Calculated properties

Q: What does r2SCAN on HSE06 geometries give for an O(i) center in alpha-aluminum(III) oxide (charge +1, spin 1/2, about C1 symmetry, nucleus: O with 4 Al at 1.88 to 1.94 Å, 2.3 Å from the atom with the most spin)?
A: The ¹⁷O NQCC is -2.61 MHz and the net unpaired spin inside the atomic Voronoi polyhedron is 0.040 electrons.

Q: What does r2SCAN on HSE06 geometries give for a N(O)-N(O) pair in monoclinic hafnium(IV) oxide (charge +3, spin 1/2, on the O site with 3 Hf at a mean 2.08 Å and the O site with 3 Hf at a mean 2.08 Å, about C1 symmetry, nucleus: O with 4 Hf at 2.11 to 2.29 Å, 2.81 Å from the atom with the most spin)?
A: The ¹⁷O NQCC is 0.97 MHz and the net unpaired spin inside the atomic Voronoi polyhedron is 0.018 electrons.

Task: estimate the r2SCAN on HSE06 geometries result for a N(O)-H(i) pair in α-quartz silicon(IV) oxide (charge -1, spin 1/2, about C1 symmetry, nucleus: O with 2 Si at 1.60 to 1.69 Å, 2.87 Å from the atom with the most spin) (remark: this charge is never the stable one).
Answer: ¹⁷O NQCC -4.43 MHz and net unpaired spin inside the atomic Voronoi polyhedron 0.095 electrons